DFT results

formula & symmetry & case & functional & net spin on the atom (in its Voronoi cell) [electrons] \\
\hline
rutile SnO2 & P42/mnm & Mg on Sn's site, charge -1, spin 1/2, about Cs symmetry, nucleus: Sn with 6 O at 2.06 to 2.07 Å, 4.82 Å from the atom with the most spin, mean of 2 alike & PBEsol on HSE06 geometries & 0.000 \\